Simulation summary

Task: estimate the PET-OMat-S (machine-learned potential) result for BiSmCuO4 (space group I4mm, #107) (+1.6% uniaxial strain along [100]).
Answer: strain energy Es 1.484 meV atom⁻¹ and uniaxial stress (tension positive) 2.190 GPa

Task: estimate the WC result for zinc-blende ZnS (space group F-43m) (+0.8% uniaxial strain along [111]).
Answer: strain energy Es 0.476 meV atom⁻¹ and uniaxial stress (tension positive) 0.774 GPa

Task: estimate the rev-vdW-DF2 result for GaN5O14 (space group I-4, #82) (+4.5% biaxial strain in the (001) plane, other dimensions held).
Answer: strain energy Es 2.383 meV atom⁻¹ and mean in-plane normal stress in the tension-positive convention 1.188 GPa

Task: estimate the PET-OMAD-S (machine-learned potential) result for Ta5Ge3 (space group I4/mcm, #140) (+1% biaxial strain in the (001) plane, other dimensions held).
Answer: strain energy Es 4.703 meV atom⁻¹ and mean in-plane normal stress in the tension-positive convention 4.521 GPa

Q: What does SevenNet-l3i5+D3(BJ) (machine-learned potential) give for Pb3ZrTi2O9 (space group Pm) (+0.8% biaxial strain in the (010) plane)?
A: The strain energy Es is 0.875 meV atom⁻¹ and the mean in-plane normal stress in the tension-positive convention is 1.266 GPa.

Task: estimate the GFN1-xTB (tight binding) result for Sn4GeSi3 (space group R3m) (-0.5% biaxial strain in the (0001) plane).
Answer: strain energy Es 0.421 meV atom⁻¹ and mean in-plane normal stress in the tension-positive convention -0.282 GPa

Task: estimate the PET-OMat-S (machine-learned potential) result for MgZnO2 (space group Pm, #6) (-1% biaxial strain in the (010) plane).
Answer: strain energy Es 1.349 meV atom⁻¹ and mean in-plane normal stress in the tension-positive convention -1.692 GPa

Q: What does PET-OMat-S (machine-learned potential) give for Hf2Zr2C3N (space group R-3m, #166) (+1.6% biaxial strain in the (10-10) plane)?
A: The strain energy Es is 9.686 meV atom⁻¹ and the mean in-plane normal stress in the tension-positive convention is 7.517 GPa.

Q: What does PET-OMat-S (machine-learned potential) give for MgAl (space group R-3m, #166) (-3% uniaxial strain along [1-100], other dimensions held)?
A: The strain energy Es is 5.308 meV atom⁻¹ and the uniaxial stress (tension positive) is -3.053 GPa.

Q: What does PET-MAD-S 1.6 (machine-learned potential) give for Ga4PBi2Sb (space group I-42m, #121) (+4.5% uniaxial strain along [001], other dimensions held)?
A: The strain energy Es is 12.82 meV atom⁻¹ and the uniaxial stress (tension positive) is 3.180 GPa.

Q: What does PET-MAD-S 1.6 (machine-learned potential) give for a two-dimensional structure of BiInSb4Te9 (+1.6% biaxial strain in its plane)?
A: The strain energy Es is 3.503 meV atom⁻¹ and the mean in-plane stress (σxx + σyy)/2 (negative in compression) is 1.075 N/m.

Task: estimate the SevenNet-l3i5 (machine-learned potential) result for ThAu (space group Cmcm, #63) (-1.5% biaxial strain in the (001) plane).
Answer: strain energy Es 2.558 meV atom⁻¹ and mean in-plane normal stress in the tension-positive convention -1.004 GPa

Q: What does Stillinger-Weber (force field) give for a two-dimensional structure of W2Se3S (+3% uniaxial strain along a shortest lattice vector, other dimensions held)?
A: The strain energy Es is 10.53 meV atom⁻¹ and the 2D uniaxial stress σ (positive in tension) is 3.603 N/m.

Q: What does PET-OMat-S (machine-learned potential) give for Hf2WTiO8 (space group Cmm2, #35) (-2.4% uniaxial strain along [001])?
A: The strain energy Es is 6.708 meV atom⁻¹ and the uniaxial stress (tension positive) is -7.339 GPa.

Q: What does MACE-MPA-0+D3(BJ) (machine-learned potential) give for aktashite (Cu6Hg3As4S12) (+1.5% uniaxial strain along [0001])?
A: The strain energy Es is 1.001 meV atom⁻¹ and the uniaxial stress (tension positive) is 1.072 GPa.

Q: What does GFN1-xTB (tight binding) give for SiGe3 (space group P-6m2, #187) (+2% uniaxial strain along [1-100])?
A: The strain energy Es is 2.793 meV atom⁻¹ and the uniaxial stress (tension positive) is 1.878 GPa.

Q: What does PET-OMAD-S (machine-learned potential) give for a two-dimensional structure of indium monotelluride (-1% biaxial strain in its plane)?
A: The strain energy Es is 1.397 meV atom⁻¹ and the mean in-plane stress (σxx + σyy)/2 (negative in compression) is -0.571 N/m.

Task: estimate the revPBE result for CsH2SbO4 (space group P2_1, #4) (-0.75% biaxial strain in the (001) plane).
Answer: strain energy Es 0.209 meV atom⁻¹ and mean in-plane normal stress in the tension-positive convention -0.233 GPa

Task: estimate the PET-MAD-S 1.6 (machine-learned potential) result for H2YGaO4 (space group Pm, #6) (-3% biaxial strain in the (001) plane, other dimensions held).
Answer: strain energy Es 16.72 meV atom⁻¹ and mean in-plane normal stress in the tension-positive convention -10.07 GPa

Q: What does SevenNet-l3i5 (machine-learned potential) give for PdNiGeSi (space group Pm, #6) (+1.8% shear strain between [100] and [010])?
A: The strain energy Es is 0.660 meV atom⁻¹ and the τ_shear is 0.816 GPa.

Task: estimate the PET-OMat-S (machine-learned potential) result for SnGe (space group P3m1, #156) (+2.4% biaxial strain in the (0001) plane, other dimensions held).
Answer: strain energy Es 11.03 meV atom⁻¹ and mean in-plane normal stress in the tension-positive convention 2.299 GPa

Q: What does SevenNet-0 (machine-learned potential) give for In2GaAlAs4 (space group Pm, #6) (+2% biaxial strain in the (001) plane)?
A: The strain energy Es is 5.713 meV atom⁻¹ and the mean in-plane normal stress in the tension-positive convention is 1.702 GPa.

Task: estimate the MACE-MPA-0 (machine-learned potential) result for tetragonal tungsten disilicide (space group I4/mmm, #139) (-0.5% biaxial strain in the (100) plane).
Answer: strain energy Es 1.376 meV atom⁻¹ and mean in-plane normal stress in the tension-positive convention -3.265 GPa

Task: estimate the PBEsol result for FeCoNi (space group Amm2, #38) (+3% biaxial strain in the (001) plane) (remark: doubtful).
Answer: strain energy Es 17.87 meV atom⁻¹